Calculated properties

Zn2STe (R3m, rhombohedral), +2.25% [0001] uniaxial strain, lateral dimensions fixed
functional: Stillinger-Weber (force field)
wavenumber of the lowest-lying optical phonon at the Brillouin zone centre (negative if imaginary): 84.63 1/cm